Computed values

largely disordered RuTl on amorphous Al2O3 with 7 O/nm² between them
functional: r2SCAN meta-GGA
remark: a learned potential made the glass; this method failed its lab check
effective work function: 5.252 eV

largely disordered Tl3Pt/amorphous zirconia stack, with 7 interfacial O atoms per nm²
functional: r2SCAN meta-GGA
remark: a learned potential made the glass; this method failed its lab check
effective work function: 5.560 eV

W3Ni/amorphous hafnium oxide stack
functional: r2SCAN meta-GGA
remark: a learned potential made the glass; this method failed a lab check: effective work function on HfO₂
effective work function: 3.965 eV

CaMo/amorphous hafnium silicate stack
functional: r2SCAN meta-GGA
remark: a learned potential made the glass; this method failed a lab check: effective work function on HfO₂
effective work function: 3.842 eV

crystalline Hf3Cd on amorphous Al2O3 with 7 O/nm² between them
functional: r2SCAN meta-GGA
remark: a learned potential made the glass; this method failed its lab check
effective work function: 3.496 eV

AlSn/amorphous zirconia stack
functional: r2SCAN meta-GGA
remark: a learned potential made the glass; this method failed a lab check: effective work function on HfO₂
effective work function: 3.720 eV

crystalline YZrN2/amorphous alumina stack, with 2 interfacial O atoms per nm²
functional: r2SCAN meta-GGA
remark: a learned potential made the glass; this method failed its lab check
effective work function: 4.014 eV

AlTi/amorphous alumina stack
functional: r2SCAN meta-GGA
remark: a learned potential made the glass; this method failed a lab check: effective work function on HfO₂
effective work function: 3.757 eV

BiLa/amorphous alumina stack
functional: r2SCAN meta-GGA
remark: a learned potential made the glass; this method failed a lab check: effective work function on HfO₂
effective work function: 3.371 eV

LuTc on amorphous SiO2
functional: r2SCAN meta-GGA
remark: a learned potential made the glass
effective work function: 3.436 eV
work function of the parted electrode: 2.892 eV
unrelaxed work of separation: 2.910 J/m²

crystalline Mo3AlN4/amorphous zirconia stack
functional: r2SCAN meta-GGA
remark: a learned potential made the glass; this method failed its lab check
effective work function: 3.631 eV

iridium trisilicide/amorphous hafnium oxide stack
functional: r2SCAN meta-GGA
remark: a learned potential made the glass; this method failed a lab check: effective work function on HfO₂
effective work function: 3.761 eV